Calculated properties

Task: estimate the r2SCAN result for hexagonal VHf₂C in P6₃/mmc.
Answer: N(E) within ~0.2 eV of EF 0.792 states/eV per atom, spin polarization around the Fermi energy 21.99 % and largest local magnetic moment (spin contribution) 1.852 μB

Task: estimate the PBEsol result for rhombohedral Al₂PAs in R3̄m.
Answer: N(E) within ~0.2 eV of EF 0.315 states/eV per atom, G_Hill 50.52 GPa, E_VRH 129.3 GPa, C11 163.4 GPa, C12 61.63 GPa and C13 71.14 GPa

Q: What does rev-vdW-DF2 give for tetragonal Mo₃Nb₂Ti in P4/mmm?
A: The N(E) within ~0.2 eV of EF is 1.102 states/eV per atom.

Task: estimate the HSE06 result for monoclinic Ti₅Te in C2/m (on the lattice of Zr5Te) (remark: doubtful: it relaxed to a cell whose proportions differ from the given one's by over 8%).
Answer: N(E) within ~0.2 eV of EF 0.625 states/eV per atom

Task: estimate the HSE06 result for tetragonal PdBaGe₃ in I4mm.
Answer: N(E) within ~0.2 eV of EF 0.320 states/eV per atom

Task: estimate the LDA result for CuGaGe in F-43m.
Answer: N(E) within ~0.2 eV of EF 0.318 states/eV per atom and average vF 11.11 10⁵ m/s

Task: estimate the PBEsol result for orthorhombic GaTiSi in Cmcm (+0.8% uniaxial strain along [010]).
Answer: N(E) within ~0.2 eV of EF 0.519 states/eV per atom, strain energy Es 0.518 meV per atom and σ_uniaxial (tensile > 0) 1.296 GPa

Task: estimate the SG4 result for tetragonal RhZrHf₂ in P4/mmm (-1.6% uniaxial strain along [110]).
Answer: N(E) within ~0.2 eV of EF 0.895 states/eV per atom, average vF 3.536 10⁵ m/s, strain energy Es 2.265 meV per atom and σ_uniaxial (tensile > 0) -2.236 GPa

Task: estimate the r2SCAN result for hcp Pt.
Answer: N(E) within ~0.2 eV of EF 1.689 states/eV per atom and average vF 4.144 10⁵ m/s

Task: estimate the LDA (VWN) result for tetragonal MoWV₂Ta₂ in P4mm.
Answer: N(E) within ~0.2 eV of EF 1.067 states/eV per atom

Q: What does LDA give for La2CuNiSb2 in P-6m2?
A: The N(E) within ~0.2 eV of EF is 0.888 states/eV per atom.

Task: estimate the r2SCAN+SOC result for Ta2Nb7 in C2/m (-2% biaxial strain in the (100) plane).
Answer: N(E) within ~0.2 eV of EF 1.399 states/eV per atom

Task: estimate the BEEF-vdW result for monoclinic Zr₃WSi₃Ge in Pm (on the lattice of WTi3Si3Ge).
Answer: N(E) within ~0.2 eV of EF 0.538 states/eV per atom

Task: estimate the SCAN+rVV10 result for rhombohedral SmKSe₂ in R3̄m (at 1.5 GPa).
Answer: N(E) within ~0.2 eV of EF 0.578 states/eV per atom, average vF 0.852 10⁵ m/s, spin polarization around the Fermi energy 100 % and largest local magnetic moment (spin contribution) 5.082 μB

Task: estimate the LDA result for hexagonal Rh₅Mo in P6̄2m.
Answer: N(E) within ~0.2 eV of EF 1.089 states/eV per atom

Task: estimate the HSE06 result for Ir3Ga2Al in P4/mmm.
Answer: N(E) within ~0.2 eV of EF 0.180 states/eV per atom, G_Hill 96.75 GPa, E_VRH 257.2 GPa, C11 393.5 GPa, C12 178.1 GPa and C13 187.5 GPa

Task: estimate the LDA+SOC result for HfSb2 in I4/mcm.
Answer: N(E) within ~0.2 eV of EF 0.260 states/eV per atom

Task: estimate the r2SCAN+SOC result for hexagonal RhTi₂C in P6₃/mmc (on the lattice of V2RhC).
Answer: N(E) within ~0.2 eV of EF 0.412 states/eV per atom

Q: What does PBEsol give for orthorhombic SnZnLa₂ in Pmm2 (remark: doubtful: two programs disagree under PBEsol)?
A: The N(E) within ~0.2 eV of EF is 0.642 states/eV per atom.

Task: estimate the r2SCAN result for hexagonal HfBe₅ in P6/mmm.
Answer: N(E) within ~0.2 eV of EF 0.231 states/eV per atom, G_Hill 126.0 GPa, E_VRH 288.4 GPa, C11 271.6 GPa, C12 87.36 GPa and C13 51.39 GPa

Task: estimate the LDA result for BaMnSnSb in Cmcm (remark: doubtful: the result may owe much to the strain of another method's geometry).
Answer: N(E) within ~0.2 eV of EF 0.833 states/eV per atom, spin polarization around the Fermi energy -37.06 % and largest local magnetic moment (spin contribution) 3.467 μB

Task: estimate the r2SCAN result for hexagonal Mg₃Ba in P6₃/mmc.
Answer: N(E) within ~0.2 eV of EF 0.906 states/eV per atom

Task: estimate the HSE06 result for Mg4CuAg2 in R-3m.
Answer: N(E) within ~0.2 eV of EF 0.281 states/eV per atom

Task: estimate the PBEsol result for PtB in Pnma (on the lattice of NiB).
Answer: N(E) within ~0.2 eV of EF 0.242 states/eV per atom